First-principles data

[PBE0-D3(BJ) on r²SCAN+rVV10 geometries] Al₂O₃ in the amorphous state, reaction Al-O + CH3OH → Al-OCH3 + H-O of one molecule with one Al-O bond, one typical site: 1.91 Å bond, attacked Al with 5 O neighbors, leaving O with 4 Al neighbors, angles to the bond 91°, 92° and 156° (remark: barely checked against measurements; a learned potential made the glass; other bonds change too; probably about 0.2 eV too low, to judge by coupled cluster on molecules; the search is unsure in glasses with a metal; the attacked bond doesn't fully break; includes a lasting rearrangement of the glass): TS energy (relative to the isolated molecule and bare glass) = 4.14 eV
[rev-vdW-DF2//r²SCAN+rVV10] amorphous SiO₂ surface bearing 4.1 OH groups per nm², reaction O-H* + HfCpCl3 → O-Hf(C5H5)Cl2* + HCl (HfCpCl3 = trichloro(cyclopentadienyl)hafnium) at a full inhibitor layer of (dimethylamino)trimethylsilane (bound by SiMe3(NMe2) + H* → SiC3H9* + C2H7N; 2.8 per nm²), less one molecule per cell,, A = 1.45 nm² per cell (remark: not checked against measurements; one patch of a glass that a learned potential made; the slab has a lower form): apparent barrier (transition state vs. separated reactants) = 0.13 eV, ΔE‡ (from the adsorbed state) = 0.81 eV, ΔE_TS, inhibited minus uninhibited surface, each at its best site = 0.45 eV, reaction energy before product desorption, relative to the separated reactants = -0.08 eV, energy of the separated products relative to the separated reactants = 0.13 eV